compound  symmetry  system  method  ionization potential (IP) [eV]
Sr$_6$Si$_2$O(010)  P2$_1$/c, monoclinic  outermost layer Sr, subsurface Sr and Si, from the bulk band edges  HSE06  2.06
akimotoite (MgSiO3)  R-3  (01-12) surface, ending in O over O and Mg, from the bulk band edges  HSE06  7.94
HgZnS$_2$(001)  P-4m2, tetragonal  outermost layer half a layer of Hg, subsurface S, from the bulk band edges  r2SCAN  5.58
alpha-LaB$_3$O$_6$(010)  -  outermost layer 2 B, subsurface 2 O, from the bulk band edges  HSE06  8.23
anti-Ruddlesden-Popper Ca$_4$Sb$_2$O(101)  I4/mmm, tetragonal  outermost layer Ca, subsurface Sb, from the bulk band edges  HSE06  3.35
double perovskite Sr$_2$CrTaO$_6$(110)  -  outermost layer half a layer of O, subsurface Sr$_2$CrTaO$_2$, from the bulk band edges  r2SCAN+U  5.78
Sr$_2$NbN$_3$(001)  C2/c, monoclinic  outermost layer N, subsurface Sr, from the bulk band edges  HSE06  4.83
C$_8$H$_7$CoN$_3$O$_2$S$_2$(011)  P-1, triclinic  outermost layer S, subsurface C, from the bulk band edges  HSE06  6.71